Computed values

HSE06-D3(BJ)//r2SCAN+rVV10 gives a neutral N atom on Si's site in clean strained Si(001)-(2×1), ε∥ = −3.0% (slab model with a 2.22 nm² lateral cell) (remark: r2SCAN+rVV10 missed its lab check; includes a rearrangement of the surface; its electronic state is in doubt) an energy of the atom in the outermost layer relative to the ninth layer of -2.12 eV, a segregation energy to the 3rd atomic layer from the 9th, between the dimer rows (negative = energetically favored) of 0.22 eV, a ΔE_seg (L9 → L3, sub-dimer-row site), <0 favourable of -1.26 eV, an E(layer 4, between dimer rows) − E(layer 9) of 0.10 eV, a layer-9-to-layer-4 segregation energy, beneath-dimer-row position, negative values favour segregation of -1.15 eV and an E_seg(9→6), negative = favourable of 0.07 eV.
rev-vdW-DF2//r2SCAN+rVV10 predicts that a neutral Sb atom on Ge's site in clean Ge(001)-2×1, strained by −3.0% in its plane (1.20 nm² cell) (remark: r2SCAN+rVV10 missed its lab check; includes a rearrangement of the surface; its electronic state is in doubt; the reference has a trapped carrier, so it depends on that one's depth) has an energy of the atom in the outermost layer relative to the ninth layer of -1.83 eV.
r2SCAN+rVV10 predicts that a neutral Al atom on Si's site in clean strained Si(001)-(2×1), ε∥ = −3.0% (slab model with a 2.22 nm² lateral cell) (remark: this method missed its lab check; may include the trapping of the dopant's carrier) has an energy of the atom in the outermost layer relative to the ninth layer of -1.15 eV, a segregation energy to the 3rd atomic layer from the 9th, between the dimer rows (negative = energetically favored) of -0.36 eV, an E(layer 4, between dimer rows) − E(layer 9) of -0.22 eV and an E_seg(9→6), negative = favourable of -0.04 eV.